With PBEsol ΔSCF on r2SCAN+rVV10 geometries, we obtain for a surface Cu atom (bonded to 11 Cu, and to Al of the adsorbate; 1.1 Å below the adsorbate-free surface's top heavy atom) beside the adsorbed product of the step AlMe3 → AlMe2* + Me* on adsorbate-free Cu(110) (surface coverage 0.93 nm⁻²) (remark: its lab check passed, but had no case like this; the product may have lower forms) a core-level Cu 2p3/2 binding energy (from the Fermi level, calibrated to one measured line) of 932.97 eV and a core-level Cu 2p3/2 binding-energy shift (relative to the substrate's own line) of 0.16 eV.